Computed values

CoP2 (space group P21/c, #14) by r2SCAN+rVV10 -> bulk modulus 180 GPa
PdSnAs (space group P21/c) by r2SCAN+rVV10 -> bulk modulus 102 GPa
G-phase Ta6Co16Ge7 by DFT (r2SCAN) -> bulk modulus 221 GPa
CaVF5 (space group C2/c, #15) by DFT (r2SCAN) -> bulk modulus 81 GPa
Zr2Ga (space group I4/mcm, #140) by DFT (r2SCAN) -> bulk modulus 112 GPa
V2Ru3Si (space group P-3m1, #164) by DFT (r2SCAN) -> bulk modulus 270 GPa
CaPb3Te4 (space group Cmmm, #65) by DFT (r2SCAN) -> bulk modulus 42 GPa
Zr3N4 (space group Pnma) by DFT (r2SCAN) -> bulk modulus 206 GPa [lab value: Zr3N4 (cubic (c-Zr3N4), I-43d): bulk modulus = 219 GPa]
Ba2CuIrO6 (space group I4/m, #87) by DFT (r2SCAN) -> bulk modulus 123 GPa
LiNi3Si (space group Cmcm, #63) by DFT (r2SCAN) -> bulk modulus 177 GPa
SrMg2Ga2N4 (space group P4/m) by DFT (r2SCAN) -> bulk modulus 130 GPa
Co2TaAl (space group Fm-3m, #225) by DFT (r2SCAN) -> bulk modulus 215 GPa
ZrTa2AlC2 (space group P63/mmc, #194) by DFT (r2SCAN) -> bulk modulus 209 GPa
Zr3BSe3 (space group P21/m, #11) by DFT (r2SCAN) -> bulk modulus 76 GPa
SrLa2WO7 (space group P21/c) by r2SCAN+rVV10 -> bulk modulus 113 GPa
CdMoN2 (space group P63mc) by r2SCAN+rVV10 -> bulk modulus 209 GPa